SSeSn (space group #74); PBE+D3(BJ); θ_D from elastic constants: 249.8 K
eta2-AlCu (space group #12), neutral antisite Al on the Cu sublattice (site 1 of 3), Al-rich limit, 30-atom supercell; DFT-PBE; E_f: 0.5 eV
Pb2Be2MgS5 (space group C2/m), (100) surface, 12.9 Å film; DFT-r2SCAN; theoretical electronic band gap: 1.1 eV
Ge7Si5 (space group #8), neutral vacant Si site (site 4 of 5), 36-atom host supercell; DFT-PBE (remark: doubtful); total spin moment per cell: 0.254 μB; maximum local spin moment: 0.022 μB
zirconium titanium nitride (ZrTi2N3) (space group #71), (001) facet, 9.3 Å thick film; DFT-PBE; workfunction: 3.4 eV
LaCo2Ge (space group R-3m); DFT (LDA) (remark: without LO-TO splitting); maximum zone-center phonon frequency (no LO-TO splitting): 288 cm-1
Zr-Ag compound Zr3Ag (space group #221), neutral O in an interstitial position, 32-atom host supercell; PW91; D(E) averaged from about 0.4 eV below to about 0.4 eV above E_F: 1.173 states/eV per atom
AsPSnZn (space group #9); DFT-r2SCAN; closest atom–atom distance: 2.372 Å
Ni-Al compound Ni2Al5 (space group #166), (11-20) facet, 5.6 Å thick film; revPBE (remark: doubtful: it includes the strain energy of another functional's geometry); γ_surf: 1.4 J/m2
β-PdZn (space group #123); DFT-PBE; D(E) averaged from about 0.4 eV below to about 0.4 eV above E_F: 0.249 states/eV per atom
Sr-La-Bi compound SrLaBi (space group #139), (100) facet, 7.3 Å thick film; DFT-PBE; avg. NN distance r_NN: 3.399 Å; slab thickness between the outermost nuclei: 6.036 Å; closest atom–atom distance: 3.241 Å
alpha-SiZr(100) slab (space group #62), 3.5 Å thick film; DFT-PBE; theoretical electronic band gap: 0.0 eV [lab value: bulk SiZr (B27, Pnma): band gap = 0 eV (metallic, no gap)]
GeMg2P6Si2Zn (space group #8), S dopant on a P site (next to 1 Ge, 2 Mg and 1 Zn), S doping level: 16.7%; DFT-r2SCAN; D(E) averaged from about 0.4 eV below to about 0.4 eV above E_F: 0.164 states/eV per atom
Mg2N4SiSn (space group #5), neutral antisite Mg on the Si sublattice, supercell size: 32 atoms, reference: pure elements; SevenNet-l3i5 (machine-learned potential); E_f: 5.1 eV
Ge, substitutional In atom, 1 in every 32 substituted; revPBE (remark: doubtful: it includes the strain energy of another functional's geometry); ΔE_sub: 0.7 eV
GeNiPtSi (space group #6); DFT-PBE; average nearest-neighbor distance around Ni (CN = 10): 2.646 Å; average nearest-neighbor distance around Pt (CN = 10): 2.656 Å
tantalum molybdenum sulfide (TaMoS4) (space group #187), I dopant on a S site (next to 3 Mo), 1 in every 36 substituted; PBE+D3(BJ); ΔE_sub: 0.9 eV
ordered Ge0.5Si0.5O2 (space group #65); DFT-PBE; theoretical direct gap E_g,dir: 2.716 eV
mercury telluride (HgTe) (space group #119), (100) facet, 8.8 Å thick film; DFT (LDA); D(E) averaged from about 0.2 eV below to about 0.2 eV above E_F: 0.378 states/eV per atom
HfTiO4 (space group Pmc21), (110) surface, 7.1 Å film; DFT-PBE; theoretical direct gap E_g,dir: 3.443 eV
Sn2SSe3 (space group P-3m1), sheet, 1 layer; PBE+D3(BJ); avg. NN distance r_NN: 2.668 Å; height difference Δz between the highest and lowest atoms: 3.227 Å; a: 7.561 Å
w-BN (space group P63mc), (11-20) surface, 7.6 Å film; DFT-PBEsol; ionization potential: 6.7 eV
TaNbTe8 (space group P422); DFT (LDA); bulk elastic modulus: 46 GPa
ordered Ge0.5Si4.5C (space group #1), neutral vacant C site (site 1 of 2), supercell size: 24 atoms, reference: pure elements; r2SCAN+SOC (remark: doubtful: it includes the strain energy of another functional's geometry); E_f: 0.7 eV
Al2C3Ti5 MAX phase, Mg dopant on a Ti site (site 1 of 3), 1 in every 20 substituted; DFT-r2SCAN; D(E) averaged from about 0.4 eV below to about 0.4 eV above E_F: 0.295 states/eV per atom
CrSiTe3 (space group #148); vdW-DF-cx (remark: doubtful: the result may have an error that comes from the set-up or the analysis); direction-averaged hole mass m_h (harmonic mean): 0.904 m0
BrCu3I2(100) slab (space group #44), 6.3 Å thick film; PW91 (remark: doubtful: it includes the strain energy of another functional's geometry); γ_surf: 0.0 J/m2
Bi2InSbS2Te4, sheet; r2SCAN+rVV10; theoretical largest spacing between adjacent energy levels near the Fermi level: 1.059 eV; theoretical electronic gap between occupied and empty levels: 1.059 eV
indium nitride (InN), C dopant on a N site, C doping level: 5.56%; DFT-PBE; a: 3.583 Å; length of lattice vector c: 5.817 Å; average bond length at the dopant site (4 nearest neighbors): 2.190 Å; relative change in volume per atom: 0.472 %
ordered Sn0.625Si0.375 (space group #215); DFT-PBE; max. Γ phonon freq. (computed cell): 314.9 cm-1; enthalpy of mixing ΔH_mix with respect to pure Fd-3m silicon and Fd-3m tin: 143.5 meV atom⁻¹; shear modulus (VRH average): 30.92 GPa; Young's modulus (Voigt–Reuss–Hill average): 76.53 GPa
W2TiMoO8 (space group Cm), N substituting for O (site 6 of 8), 4.17% N; DFT-PBEsol; D(E) averaged from about 0.4 eV below to about 0.4 eV above E_F: 0.225 states/eV per atom
trigonal Te(0001) slab, 8.0 Å thick film; DFT-PBEsol; γ_surf: 0.7 J/m2